First-principles data

Formula & Space group & System & Functional & ΔE vs. the undeformed cell [meV per atom] & σ$_{uniaxial}$ (tensile > 0) [GPa] \\
\hline
MgTa$_{2}$O$_{6}$ (magnesium tantalate) & P4$_{2}$/mnm & -1.6% uniaxial strain along [110] & DFT-r2SCAN & 3.520 & -6.251 \\
MgGeN$_{2}$ (magnesium germanium nitride) & P3m1 & -1% uniaxial strain along [0001] & AM05 & 1.019 & -2.542 \\